Simulation summary

With rev-vdW-DF2, we obtain for SiH$_{3}$Cl* on Si-terminated tetragonal MoSi$_{2}$(112) with F* preadsorbed at 16.9 nm⁻² (1.24 nm² cell) (remark: the surface itself rearranges; the layer has a lower arrangement that the search missed; may include a further rebuilding of the surface) a maximum Si–H bond distance in the adsorbate of 1.49 Å and a Si–Cl bond length in the adsorbate of 2.08 Å.